Simulation summary

crystal	space group	system	theory	remark	result	lab value
NaMgF3	Pnma	(001) surface, 5.4 Å film	HSE06@PBE	-	valence band maximum below the vacuum level 9.57 eV	-
γ-Si2GeN4	-	-	r²SCAN	-	E_form -0.85 eV/atom	-
Mg5Ge	R32	Cd substituting for Mg (next to 3 Ge and 9 Mg), 1 in 20	PET-OMAD-S (machine-learned potential)	-	substitutional energy -0.12 eV	-
orthorhombic ordered Sn0.75Ge0.25O2	Immm	neutral tin monovacancy (VSn) (site 1 of 2), 24-atom supercell	GGA-PBEsol	-	mean outward NN displacement Δr around the defect 0.042 Å; maximum host-atom displacement Δr_max 0.084 Å	-
Sb4Se3Te3	P-1	-	r²SCAN+D3(BJ)	-	cell length a 4.156 Å; lattice parameter b 7.126 Å; cell length c 10.31 Å	-
hexagonal ordered TaAs0.5P0.5	P-6m2	neutral tantalum monovacancy (VTa), 36-atom supercell	GGA-PBEsol	-	mean density of states in a window of roughly ±0.4 eV centred on EF 0.374 states/eV per atom	-
monoclinic elemental silicon	C2/m	-	HSE	-	computed VBM–CBM gap 0.87 eV	Si (Fd-3m): band gap = 1.1 eV (bulk)
tetragonal YAgTe2(100)	P-421m	10.4 Å thick	GGA-PBEsol	-	valence band maximum below the vacuum level 5.20 eV	-
Nb2WVO8	Cmm2	(010) surface, 3.4 Å film	PET-OMat-S (machine-learned potential)	not the ground state	surface energy σ 0.90 J/m2	-
orthorhombic CoWP	Pnma	nickel on the cobalt site (NiCo), 1 of 8 replaced	MACE-MPA-0 (machine-learned potential)	-	substitutional energy 0.34 eV	-
L12 lanthanum tristannide(111)	-	8.2 Å thick	PW91	doubtful: it includes the strain energy of another functional's geometry	surface energy σ 0.40 J/m2	-
trigonal dicalcium nitride hydride(10-10)	P-3m1	9.0 Å thick	vdW-DF-C09	-	electron affinity 0.75 eV	-
Bi3Sb	Cm	(010) surface, 9.1 Å film	GGA-PBE	-	valence band maximum below the vacuum level 4.27 eV	-
tetragonal Sc2Co(101)	I4/mcm	6.3 Å thick	SevenNet-l3i5 (machine-learned potential)	-	surface energy σ 0.84 J/m2	-
tetragonal ordered CdTe0.5Se0.5	P-4m2	-	SevenNet-l3i5 (machine-learned potential)	-	elastic-constant Debye temperature TD 157.7 K	-
tetragonal ordered GaP0.5Sb0.5	I-42d	-	DFT-LDA	-	E_form -0.26 eV/atom	-
orthorhombic HfSn3O8	C222	neutral tin monovacancy (VSn) (site 1 of 2), 36-atom supercell	GGA-PBEsol	-	M_tot per cell 4 μ_B; maximum local spin moment 0.546 μ_B	-
CdSnPSb	R3m	S substituting for P, 1 in 7	PBE+D3(BJ)	doubtful: it includes the strain energy of another functional's geometry	substitutional energy -1.02 eV	-
orthorhombic Fe3Pd(010)	Cmmm	8.4 Å thick	GGA-PBE	-	surface energy σ 1.67 J/m2	-
zincblende zinc monosulfide(110)	-	9.5 Å thick	PBE+D3(BJ)	-	surface energy σ 0.68 J/m2	-
CoNiCuSn	P21/m	-	GGA-PBE	-	total magnetic moment per atom 0.32 Bohr magnetons per atom	-
GeSb2Se2Te2	-	phosphorus on the tellurium site (PTe) (3-fold site) in a sheet, 1 of 8 replaced	GGA-PBE	doubtful: the moment doesn't fit the electron count, so bands are partly filled on this k-mesh	M_tot per cell 0.778 μ_B; maximum local spin moment 0.081 μ_B	-
ordered In0.5Ga0.5Sb	-	(11-20) slab, around 9 angstroms thick, outermost antimony swapped out for arsenic	revTPSS	-	valence band maximum below the vacuum level 4.90 eV	-
BiSb3Te6	-	bromine on the tellurium site (BrTe) (site 1 of 6) in a sheet, 1 of 12 replaced	GGA-PBE	doubtful	M_tot per cell 0.288 μ_B; maximum local spin moment 0.018 μ_B	-
SbSI	Pnma	Te substituting for I, 1 in 8	DFT-LDA	doubtful: the moment doesn't fit the electron count, so bands are partly filled on this k-mesh	M_tot per cell 0.873 μ_B; maximum local spin moment 0.216 μ_B	-
wurtzite beryllium monoxide(11-20)	P63mc	10.8 Å thick	MACE-MPA-0 (machine-learned potential)	-	surface energy σ 1.49 J/m2	-
monoclinic ordered Hf0.5Ti0.5O2(001)	P21	15.2 Å thick	GGA-PBEsol	-	computed VBM–CBM gap 2.49 eV	Hf0.5Ti0.5O2 (orthorhombic, Pbcn): optical gap = 3.42 eV (film, annealed, indirect allowed transition, XPS Hf:Ti 0.38:0.62, optical absorption)
trigonal ordered GaP0.5As0.5(11-20)	P3m1	3.9 Å thick	GGA-PBE	-	electron affinity 3.74 eV	-
orthorhombic Ge2Si	F222	neutral germanium monovacancy (VGe) (next to 4 Si), Si-rich limit, 30-atom supercell under -1% (110) biaxial strain ({100} of the parent cubic lattice)	DFT-LDA	doubtful: it includes the strain energy of another functional's geometry	ΔEf 3.31 eV	-
orthorhombic ordered HgSe0.4Te0.6	Imm2	-	PET-OMat-S (machine-learned potential)	-	bulk modulus 37 GPa	-
alpha-Hg3S2Cl2	-	arsenic on the sulfur site (AsS), 1 of 8 replaced	GGA-PBEsol	doubtful: it includes the strain energy of another functional's geometry	substitutional energy 1.49 eV	-
MgLiBi	F-43m	(110) surface, 9.2 Å film	GGA-PBEsol	doubtful: the cells may differ in a second way, such as a distortion that only some of them made, so their differences needn't come from the stated change	computed VBM–CBM gap 0.77 eV	bulk MgLiBi (antifluorite type, F-43m): band gap = 0.4 eV